Crystal & System & Functional & Remark & log10(k/s⁻¹) from the adsorbed state at 250 °C \\
\hline
amorphous Si$_3$N$_4$ with surface densities of 4.3 NH$_2$ and 4.3 NH per nm² & reaction [C2H3O2]* + Hf(NEtMe)4 → NEtMe* + [C2H3O2]Hf(NEtMe)3 (Hf(NEtMe)4 = tetrakis(ethylmethylamido)hafnium) at a full inhibitor layer of acetic acid (bound by AcOH + NH2* → C2H3O2* + NH3; 4.3 per nm²), less one molecule per cell,, 1.16 nm² slab cell, gas phase at 10 Pa & transition-state theory on HSE06-D3(BJ)//r2SCAN+rVV10 & not checked against measurements; crowded by its periodic images; from a constrained structure, not a true saddle; its edge-sharing tetrahedra may be unusually reactive; one patch of a glass that a learned potential made; the slab has a lower form; with estimated vibrations & -9.1 \\
clean tungsten (110) surface & reaction HfCp(NMe2)3 → Hf(C5H5)(NMe2)2* + NMe2* (HfCp(NMe2)3 = (cyclopentadienyl)tris(dimethylamido)hafnium) at a full inhibitor layer of methanethiol (bound by MeSH → CH3S* + ½ H2; 8.1 per nm²), 1.48 nm² slab cell, gas phase at 10 Pa & transition-state theory on rev-vdW-DF2//r2SCAN+rVV10 & not checked against measurements; a surface atom is drawn up, over an unknown barrier; from a constrained structure, not a true saddle; with estimated vibrations & -46.3 \\